Simulation summary

crystal, symmetry, case, method, remark, result
H_i point defect near the interface of a-HfO2 on a-SiO2, -, "4.0 Å into the amorphous HfO2 from interface 2, bonded to 1 O at charge +1, bonded to 3 Hf at charge -1, Fermi level at the VBM of amorphous HfO2, against H2 molecules", HSE06, "one site in one model; the H stays a proton, with its electrons on the stack's own atoms; not converged with the cell's size; not checked against measurements", E_f (q = 0) 1.70 eV
SiMe3(OMe) adsorbed on bare α-Al2O3(0001), -, "coverage 0.73 per nm², intact", r2SCAN+rVV10, "at best metastable, as a reacted form is lower in r2SCAN+rVV10", "E_def,surf 0.38 eV; adsorbate strain energy (distortion/interaction analysis) 0.19 eV; interaction energy between the distorted adsorbate and distorted surface -2.57 eV; nonlocal dispersion contribution to the adsorption energy -0.42 eV"
LaF3(0001), -, "reaction La* + 3 F* + H(Me2amd)(g) → La vacancy + LaF2(Me2amd)(g) + HF(g) (Me2amd = N,N'-dimethylacetamidinate) at a top La atom (originally bonded to 9 F), 1.33 nm² cell", rev-vdW-DF2//r2SCAN+rVV10, r2SCAN+rVV10 missed its lab check on which materials etch, energy of the overall reaction per atom removed 5.73 eV
H-terminated Si(001)-(2×1) under −3.0% in-plane strain, -, "reaction SiH2(g) + H* → SiH3* (insertion in a surface bond) at a surface Si atom, 2.22 nm² cell", ωB97M-V//r2SCAN+rVV10 with a CCSD(T) cluster correction, not checked against measurements; a structure isn't fully relaxed, binding energy before reaction (negative if bound) -0.90 eV; energy of the product relative to the separated reactants -2.74 eV
step in which adsorbed RuHCl3 and adsorbed H react to give adsorbed RuCl3 and adsorbed H2 on Ru(0001), -, -, r2SCAN+rVV10//rev-vdW-DF2, "the same calculation in rev-vdW-DF2 missed its lab check; only an estimate, as no saddle converged; further bonds break past the saddle", activation energy relative to the separately adsorbed reactants 1.38 eV
gaseous SeEt2, -, name: diethylselenium, PBE0-D3(BJ)//ωB97X-D3(BJ), -, vertical ionization energy 8.00 eV
dried a-SiO2 slab with a free OH coverage of 1.4 nm⁻² and strained Si exposed at the surface, -, "O atom (bonded to C and Hf, and to Si of the surface) of intact adsorbed Hf(MeCp)2Me(OMe), coverage 0.69 per nm²", r2SCAN on r2SCAN+rVV10 geometries, "one small patch, and a learned potential made the glass; the surface is metastable, as it has a lower form", net Bader charge of the oxygen atom in the ground state -1.36 e; Bader charge of O with the core hole (hole charge included) -0.80 e; gain in QTAIM electron population of the adsorbate due to the core hole (exaggerates the charge transfer) 0.15
aluminum–tellurium neutral-atom pair in isolation, -, "lowest electronic state found, relative to the separate atoms", scalar-relativistic MP2, not checked against measurements, potential energy of interaction with the atoms 0.2 Å apart 11794.1 eV; potential energy of interaction with the atoms 0.25 Å apart 7279.4 eV; potential energy of interaction with the atoms 0.3 Å apart 4853.4 eV; potential energy of interaction with the atoms 0.35 Å apart 3377.0 eV; potential energy of interaction with the atoms 0.4 Å apart 2384.9 eV; potential energy of interaction with the atoms 0.45 Å apart 1724.8 eV
"freestanding HfO2 membrane with (001) faces and 6 cation layers, derived from the polar oIII polymorph (Pca2_1)", -, "polar axis c, with 1 × (Cl⁻ added on the positive face and H⁺ added on the negative face) per 26 Å² cell", r2SCAN+rVV10, not checked against measurements, "vertical distance from cation layer 1 to cation layer 2, counted from the surface with positive bound charge 2.352 Å; vertical distance from cation layer 2 to cation layer 3, counted from the surface with positive bound charge 2.493 Å; vertical distance from cation layer 3 to cation layer 4, counted from the surface with positive bound charge 2.502 Å; vertical distance from cation layer 4 to cation layer 5, counted from the surface with positive bound charge 2.529 Å; vertical distance from cation layer 5 to cation layer 6, counted from the surface with positive bound charge 2.487 Å"
gallium nitride (GaN), -, "nitrogen on the gallium site (N_Ga), net spin 0 μB at charge +2 and 1 μB at charge +1, in a metastable form at charge +1", HSE06, -, mass-weighted lattice relaxation ΔQ between the +2 and +1 charge states 3.58 amu^½ Å; maximum displacement of any atom between the q = +2 and q = +1 geometries 0.34 Å
bare (110) face of tungsten, -, "reaction Mo(CO)6 → Mo(CO)5* + CO* at a full inhibitor layer of butyltrihydroxysilane (bound by Si(nBu)(OH)3 → SiC4H11O3* + ½ H2; 5.4 per nm²), less one molecule per cell,, 1.48 nm² cell, gas at 10 Pa", transition-state theory on r2SCAN+rVV10, "not checked against measurements; from a constrained structure, not a true saddle; the inhibitors move aside, over an unknown barrier; the reference layer relaxed to a lower form; with estimated vibrations", "Arrhenius activation energy of the reaction from the adsorbed state at 250 °C 1.54 eV; log10 of the prefactor of the reaction from the adsorbed state in s⁻¹ at 250 °C 10.0; log10(k/s⁻¹) from the adsorbed state at 250 °C -4.8; log10 of the forward rate per site in s⁻¹ at 250 °C, ignoring the reverse reaction -12.5"
reaction AlH3(N(CH3)3)* → AlH2(N(CH3)3)* + H* on Al-terminated RuAl(100) precovered with 1.9 tmm per nm², -, "1.07 nm² cell, tmm: trimethylenemethane", harmonic transition-state theory on r2SCAN+rVV10//rev-vdW-DF2, "the same calculation in rev-vdW-DF2 missed its lab check on clean surfaces' barriers; may be too fast, as any rise to the separated fragments isn't counted", "lg(k_fwd/s⁻¹) at 200 °C 2.7; lg(k_fwd/s⁻¹) at 300 °C 4.5; lg(k_fwd/s⁻¹) at 400 °C 5.8; log10 of the reactive sticking coefficient at 300 °C, neglecting site blocking by the layer 0.0"
a-InGaZnO (In:Ga:Zn = 2:1:1), -, "In atom (bonded to 5 O at 2.05 to 2.15 Å), defect-free, quenched sample 5", HSE06 on r2SCAN geometries, "such values missed their lab check, which had only other elements; a learned potential made the glass", ¹¹⁵In NQCC (C_Q) 180 MHz
reaction Co(iPr-dad)2(g) + 2 SiH3CH3(g) → CoSi2(s) + 8/3 CH3CCH(g) + 2 CH3CN(g) + 2 C2H4(g) + 2 HCN(g) + 26/3 H2(g), -, "iPr-dad: 1,4-diisopropyl-1,4-diazabutadiene", optB88-vdW//rev-vdW-DF2, "this method missed its lab check, putting depositions too far uphill", ΔE_el for the reaction 12.56 eV; Gibbs free energy change at 200 °C for gaseous reactants and products each at 1 bar 0.70 eV; Gibbs free energy change at 300 °C for gaseous reactants and products each at 1 bar -1.36 eV; Gibbs free energy change at 400 °C for gaseous reactants and products each at 1 bar -3.44 eV
gas-phase dissociation InMe2(SH) → InMe2 + SH, -, -, ωB97M-V//ωB97X-D3(BJ), not checked against measurements, BDE(0 K) 3.43 eV
oxygen impurity at the CSL Σ3 (112)[1-10] symmetric tilt boundary in face-centred cubic copper, -, one solute atom per 0.63 nm², r²SCAN, not checked against measurements, E(solute at its most stable site on either fracture surface) − E(solute on an interstitial site in bulk Cu) -2.04 eV
amorphous InGaZnO4, -, "O atom (neighbours Ga at 1.87 Å (which has 5 O), Zn at 1.92 Å (4 O), Zn at 1.96 Å (4 O); 2.66 Å from the defect) at an O vacancy holding two H (charge +1; as two H on metals; the missing O was bonded to 1 Ga and 2 Zn; nearest metals Zn at 1.7 Å, Zn at 2.6 Å, Ga at 3.5 Å, Zn at 3.5 Å and Zn at 3.5 Å)", LAK on r2SCAN geometries, a learned potential made the glass; this form is never the stable one in HSE06, s-channel spin population in the atom's projector augmented-wave sphere 0.004 electrons; n_p↑ − n_p↓ within the atomic PAW sphere 0.071 electrons
bare C54-TiSi2(001), -, "reaction HfCp(NMe2)3 → Hf(C5H5)(NMe2)2* + NMe2* (HfCp(NMe2)3 = (cyclopentadienyl)tris(dimethylamido)hafnium), 1.57 nm² cell", optB88-vdW//r2SCAN+rVV10, r2SCAN+rVV10 missed its lab check on barriers; a higher saddle may lie on the way; other bonds change too; the adsorbed molecule has a nearly broken bond; the slab has a lower form, activation barrier from the adsorbed state 0.07 eV
bare (110) face of molybdenum, -, "reaction Ru(PhEt)(Et-chd) → C16H21Ru* + H* (by C-H scission; Ru(PhEt)(Et-chd) = (1-ethyl-1,4-cyclohexadiene)(ethylbenzene)ruthenium), 1.12 nm² cell, gas at 10 Pa", transition-state theory on rev-vdW-DF2//r2SCAN+rVV10, this method missed its lab check on sticking probabilities; crowded by its periodic images; the adsorbed molecule has a nearly broken bond, Arrhenius activation energy of the reaction from the adsorbed state at 250 °C 0.31 eV; log10(k/s⁻¹) from the adsorbed state at 250 °C 10.8
strontium osmium phosphide (SrOs2P2), I4/mmm, r2SCAN structure, r2SCAN + SOC + Boltzmann transport with a constant mean free path, the same calculation in r2SCAN missed its lab check, effective carrier density derived from the magnitude of the averaged Hall coefficient at 295 K 4.32 ×10²² cm⁻³; 295 K Hall mobility per nm of MFP 0.745 cm2/V·s
HfZrO4, Pc, "F on O's site next to interstitial H, polar orthorhombic phase, Hf and Zr in alternate (001) planes, charge -1, spin 1/2, on the O site with 1 Hf and 2 Zr at a mean 2.11 Å, about C1 symmetry, nucleus: F with 2 Hf at 2.08 to 2.68 Å, 1 H at 2.10 Å, 2 Zr at 2.15 to 2.50 Å and 1 O at 2.38 Å, part of the defect, 2.15 Å from the atom with the most spin", HSE06, this charge is never the stable one; in a test radical the isotropic part was over 25% off the all-electron value, ¹⁹F isotropic hyperfine interaction A_iso 31.7 MHz; axial component b of the fluorine-19 hyperfine interaction (A∥ = a_iso + 2b) 22.5 MHz
"aqueous cleavage of the Si-O bond of Si(OH)-O at a corner of the cage Si4O6, whose other corners bear H (a cluster model of SiO2) by F⁻", -, "3 further explicit waters, etchant at 1 mol/L, associative path", LC-ωPBE-D3(BJ)/SMD//B3LYP-D4, this method missed its lab check, Gibbs energy of activation at 25 °C taken as the largest increase from the reactants or any preceding minimum 39.9 kJ mol⁻¹; log10 of the Eyring rate constant per bond (s⁻¹) at 25 °C and 1 M etchant 5.8
polar orthorhombic Hf0.5Zr0.5O2 (space group Pca2_1) with 12.5% of the cations replaced by La and 12.5% by Ta, -, "stress-free, one quasi-random Hf12Zr12La4Ta4O64 cell", PBEsol, the polar phase is strongly distorted, one third of the trace of the static dielectric tensor at fixed strain 42.1; static dielectric constant along the long a axis at fixed strain 25.2; b-axis static k value at fixed strain 40.3; static dielectric constant along the polar c axis at fixed strain 60.9
gas-phase reaction Si2Cl6 + NH3 → Si(SiCl3)Cl2(NH2) + HCl, -, -, PBE0-D3(BJ), -, reaction enthalpy at 298 K 22.9 kJ mol⁻¹; entropy change of the reaction at 298 K and 1 bar 19 J/(mol K)